{"compound": "LiNi2O4", "space_group": "Imma", "method": "r2SCAN+U", "largest atomic magnetic moment [μ_B]": 0.95, "μ_0M [T]": 0.18, "energy of the lowest non-ferromagnetic order relative to the ferromagnetic state [meV per magnetic atom]": 3}